Simulation summary

delta′-NbN (P63/mmc) by optB88-vdW (remark: doubtful: it includes the strain energy of another functional's geometry) => formation energy per atom -1.3 eV atom⁻¹; vs experiment: NbN (phase not stated): formation enthalpy -59 kcal/mol, or -1.28 eV/atom (298 K)